PET-OMat-S (machine-learned potential) predicts that TaTiWMo [F-43m] has a shear modulus (Hill average) of 30.05 GPa, a Young's modulus (Hill average) of 85.82 GPa, an elastic constant C11 of 265.4 GPa, an elastic constant C12 of 164.3 GPa, an elastic constant C44 of 20.93 GPa and a Poisson's ratio (Hill average) of 0.428.
PET-MAD-S 1.6 (machine-learned potential) predicts that PbBi3Zr4La4 [I4mm] has a shear modulus (Hill average) of 25.73 GPa, a Young's modulus (Hill average) of 67.37 GPa, a highest zone-centre vibration of the computed cell of 176.8 cm⁻¹, an energy of mixing from LaZrBi and LaZrPb in the P4/nmm structure of -1.368 meV/atom, a Poisson's ratio (Hill average) of 0.309 and a longitudinal speed of sound in a polycrystal of 3.357 km/s.
PET-MAD-S 1.6 (machine-learned potential) predicts that Sc4AsSbBi2 [P2/m] has a shear modulus (Hill average) of 38.82 GPa, a Young's modulus (Hill average) of 96.92 GPa, a Poisson's ratio (Hill average) of 0.248, a longitudinal speed of sound in a polycrystal of 4.191 km/s, a transverse speed of sound in a polycrystal of 2.426 km/s and an elastic Debye temperature of 274.2 K.
PET-MAD-S 1.6 (machine-learned potential) predicts that V2Ru5Ir [Amm2] has a shear modulus (Hill average) of 86.02 GPa, a Young's modulus (Hill average) of 229.9 GPa, a Poisson's ratio (Hill average) of 0.336, a longitudinal speed of sound in a polycrystal of 5.333 km/s, a transverse speed of sound in a polycrystal of 2.650 km/s and an elastic Debye temperature of 371.4 K.
PET-OMAD-S (machine-learned potential) gives B7N4P3 [I-4m2] a shear modulus (Hill average) of 211.1 GPa, a Young's modulus (Hill average) of 493.9 GPa, an elastic constant C11 of 511.3 GPa, an elastic constant C12 of 71.68 GPa, an elastic constant C13 of 146.2 GPa and an elastic constant C33 of 499.2 GPa.
PET-OMat-S (machine-learned potential) predicts that CuLa2 [P-3m1] has a shear modulus (Hill average) of 7.73 GPa, a Young's modulus (Hill average) of 21.47 GPa, an elastic constant C11 of 42.02 GPa, an elastic constant C12 of 23.06 GPa, an elastic constant C13 of 27.09 GPa and an elastic constant C33 of 56.80 GPa.
PET-OMat-S (machine-learned potential) gives Ga2Ag4La [I4/mmm] a shear modulus (Hill average) of 12.91 GPa, a Young's modulus (Hill average) of 36.30 GPa, an elastic constant C11 of 82.64 GPa, an elastic constant C12 of 58.08 GPa, an elastic constant C13 of 44.10 GPa and an elastic constant C33 of 128.7 GPa.
PET-OMAD-S+D3(BJ) (machine-learned potential) gives Cd2Ga2S5 [P-3m1] a shear modulus (Hill average) of 21.93 GPa, a Young's modulus (Hill average) of 57.80 GPa, an elastic constant C11 of 97.12 GPa, an elastic constant C12 of 48.67 GPa, an elastic constant C13 of 29.92 GPa and an elastic constant C33 of 74.35 GPa.
PET-OMAD-S (machine-learned potential) gives Mg4HgSe4Te [Imm2] a shear modulus (Hill average) of 12.42 GPa, a Young's modulus (Hill average) of 34.02 GPa, a Poisson's ratio (Hill average) of 0.370, a longitudinal speed of sound in a polycrystal of 3.697 km/s, a transverse speed of sound in a polycrystal of 1.681 km/s and an elastic Debye temperature of 185.8 K.
PBEsol predicts that KNa2AuSe2 [Pnnm] has a shear modulus (Hill average) of 10.10 GPa, a Young's modulus (Hill average) of 26.08 GPa, a Poisson's ratio (Hill average) of 0.291, a longitudinal speed of sound in a polycrystal of 2.720 km/s and a transverse speed of sound in a polycrystal of 1.478 km/s.
LDA gives Pb5S2Te3 [C2/m] a shear modulus (Hill average) of 32.52 GPa, a Young's modulus (Hill average) of 81.40 GPa, a Poisson's ratio (Hill average) of 0.252, a longitudinal speed of sound in a polycrystal of 3.387 km/s and a transverse speed of sound in a polycrystal of 1.951 km/s.
PET-OMAD-S (machine-learned potential) predicts that SrCaCu4Si4 [Cmmm] has a shear modulus (Hill average) of 59.82 GPa, a Young's modulus (Hill average) of 146.3 GPa, a highest zone-centre vibration of the computed cell of 385.2 cm⁻¹, an energy of mixing from SrCu2Si2 and CaCu2Si2 in the I4/mmm structure of 4.518 meV/atom, a Poisson's ratio (Hill average) of 0.223 and a longitudinal speed of sound in a polycrystal of 5.771 km/s.
PET-MAD-S 1.6 (machine-learned potential) predicts that Ti4AlSiN2 [P-6m2] has a shear modulus (Hill average) of 115.0 GPa, a Young's modulus (Hill average) of 276.1 GPa, an elastic constant C11 of 271.5 GPa, an elastic constant C12 of 58.19 GPa, an elastic constant C13 of 109.1 GPa and an elastic constant C33 of 302.9 GPa.
PET-OMat-S (machine-learned potential) gives Pt2BaBAs [I4mm] a shear modulus (Hill average) of 25.92 GPa, a Young's modulus (Hill average) of 69.68 GPa, an elastic constant C11 of 132.3 GPa, an elastic constant C12 of 44.46 GPa, an elastic constant C13 of 56.46 GPa and an elastic constant C33 of 95.21 GPa.
PET-MAD-S 1.6 (machine-learned potential) gives Zr4SiGe3 [Pm] a shear modulus (Hill average) of 68.61 GPa, a Young's modulus (Hill average) of 171.9 GPa, a highest zone-centre vibration of the computed cell of 322.7 cm⁻¹, an energy of mixing from ZrSi and ZrGe in the Pnma structure of 6.245 meV/atom, a Poisson's ratio (Hill average) of 0.253 and a longitudinal speed of sound in a polycrystal of 5.513 km/s.
MACE-MPA-0 (machine-learned potential) predicts that AlRh4Mg2Si [P4/mmm] has a shear modulus (Hill average) of 87.28 GPa, a Young's modulus (Hill average) of 223.7 GPa, an elastic constant C11 of 287.6 GPa, an elastic constant C12 of 112.4 GPa, an elastic constant C13 of 114.0 GPa and an elastic constant C33 of 279.0 GPa.
PET-OMat-S (machine-learned potential) gives Cu2ZnAu3Ni6 [C2/m] a shear modulus (Hill average) of 55.19 GPa, a Young's modulus (Hill average) of 149.2 GPa, a highest zone-centre vibration of the computed cell of 238.4 cm⁻¹, an energy of mixing from Ni2AuZn and Ni2AuCu in the P4/mmm structure of 4.213 meV/atom, a Poisson's ratio (Hill average) of 0.351 and a longitudinal speed of sound in a polycrystal of 4.453 km/s.
SevenNet-l3i5 (machine-learned potential) predicts that Ti4C3Si [Pmm2] (remark: doubtful: it relaxed to a cell whose proportions differ from the given one's by over 8%) has a shear modulus (Hill average) of 52.96 GPa, a Young's modulus (Hill average) of 141.6 GPa, a Poisson's ratio (Hill average) of 0.337, a longitudinal speed of sound in a polycrystal of 7.013 km/s, a transverse speed of sound in a polycrystal of 3.478 km/s and an elastic Debye temperature of 506.0 K.
MACE-MPA-0+D3(BJ) (machine-learned potential) gives Cu2LuLaO2S2 [P4mm] a shear modulus (Hill average) of 30.80 GPa, a Young's modulus (Hill average) of 83.61 GPa, an elastic constant C11 of 179.7 GPa, an elastic constant C12 of 50.89 GPa, an elastic constant C13 of 66.12 GPa and an elastic constant C33 of 153.4 GPa.
PET-MAD-S 1.6 (machine-learned potential) predicts that Fr2KAsH2F4 [I4/mmm] has a shear modulus (Hill average) of 20.22 GPa, a Young's modulus (Hill average) of 48.92 GPa, an elastic constant C11 of 58.10 GPa, an elastic constant C12 of 34.43 GPa, an elastic constant C13 of 2.39 GPa and an elastic constant C33 of 61.94 GPa.
Experimentally, AlNi4Y (Haucke compound, P6/mmm) has a Debye temperature of 449.4 K (polycrystal, calorimetric, low-temperature calorimetry). PET-OMat-S (machine-learned potential) predicts that AlNi4Y [Cmmm] has a shear modulus (Hill average) of 68.66 GPa, a Young's modulus (Hill average) of 176.9 GPa, a Poisson's ratio (Hill average) of 0.289, a longitudinal speed of sound in a polycrystal of 5.787 km/s, a transverse speed of sound in a polycrystal of 3.155 km/s and an elastic Debye temperature of 434.0 K.
PET-OMat-S (machine-learned potential) predicts that AgPt2Zr [P4/mmm] has a shear modulus (Hill average) of 53.03 GPa, a Young's modulus (Hill average) of 143.5 GPa, an elastic constant C11 of 204.0 GPa, an elastic constant C12 of 171.8 GPa, an elastic constant C13 of 103.7 GPa and an elastic constant C33 of 302.2 GPa.
MACE-MPA-0 (machine-learned potential) predicts that W3Ti2C2N3 [P-6m2] has a shear modulus (Hill average) of 99.34 GPa, a Young's modulus (Hill average) of 269.1 GPa, an elastic constant C11 of 494.8 GPa, an elastic constant C12 of 211.5 GPa, an elastic constant C13 of 186.6 GPa and an elastic constant C33 of 620.9 GPa.
PBEsol predicts that Ag3PS4 [P-43m] has a shear modulus (Hill average) of 14.61 GPa, a Young's modulus (Hill average) of 40.81 GPa, an elastic constant C11 of 78.98 GPa, an elastic constant C12 of 59.02 GPa, an elastic constant C44 of 18.87 GPa and a Poisson's ratio (Hill average) of 0.396.
PET-MAD-S 1.6 (machine-learned potential) predicts that Sc2GaP [R-3m] has a shear modulus (Hill average) of 38.40 GPa, a Young's modulus (Hill average) of 96.84 GPa, an elastic constant C11 of 122.6 GPa, an elastic constant C12 of 30.81 GPa, an elastic constant C13 of 49.42 GPa and an elastic constant C33 of 103.2 GPa.
PET-OMat-S (machine-learned potential) predicts that HfTiCu4In2 [P4/mmm] has a shear modulus (Hill average) of 46.79 GPa, a Young's modulus (Hill average) of 123.8 GPa, an elastic constant C11 of 197.4 GPa, an elastic constant C12 of 51.18 GPa, an elastic constant C13 of 100.9 GPa and an elastic constant C33 of 150.3 GPa.
PET-OMat-S (machine-learned potential) predicts that V3Ta2TiC3 [P3m1] has a shear modulus (Hill average) of 80.19 GPa, a Young's modulus (Hill average) of 212.9 GPa, an elastic constant C11 of 389.4 GPa, an elastic constant C12 of 118.4 GPa, an elastic constant C13 of 115.0 GPa and an elastic constant C33 of 373.1 GPa.
MACE-MPA-0 (machine-learned potential) predicts that MoTaNb2 [Cmm2] has a shear modulus (Hill average) of 42.82 GPa, a Young's modulus (Hill average) of 120.2 GPa, a Poisson's ratio (Hill average) of 0.404, a longitudinal speed of sound in a polycrystal of 4.938 km/s, a transverse speed of sound in a polycrystal of 1.981 km/s and an elastic Debye temperature of 256.8 K.
PET-OMat-S (machine-learned potential) predicts that MgLaNi2Ge2 [P-3m1] has a shear modulus (Hill average) of 47.66 GPa, a Young's modulus (Hill average) of 121.8 GPa, an elastic constant C11 of 175.9 GPa, an elastic constant C12 of 64.02 GPa, an elastic constant C13 of 50.83 GPa and an elastic constant C33 of 146.2 GPa.
PET-OMat-S (machine-learned potential) gives GaHg2CuTe4 [I-42m] a shear modulus (Hill average) of 16.82 GPa, a Young's modulus (Hill average) of 44.12 GPa, an elastic constant C11 of 52.70 GPa, an elastic constant C12 of 30.88 GPa, an elastic constant C13 of 33.16 GPa and an elastic constant C33 of 51.69 GPa.
MACE-MPA-0 (machine-learned potential) gives Rb3ClBr2 [P-3m1] a shear modulus (Hill average) of 6.67 GPa, a Young's modulus (Hill average) of 16.99 GPa, an elastic constant C11 of 21.08 GPa, an elastic constant C12 of 7.21 GPa, an elastic constant C13 of 9.59 GPa and an elastic constant C33 of 17.58 GPa.
PET-OMAD-S (machine-learned potential) gives PdSi2 [Fm-3m] a shear modulus (Hill average) of 5.50 GPa, a Young's modulus (Hill average) of 16.29 GPa, an elastic constant C11 of 146.9 GPa, an elastic constant C12 of 128.1 GPa, an elastic constant C44 of 3.78 GPa and a Poisson's ratio (Hill average) of 0.480.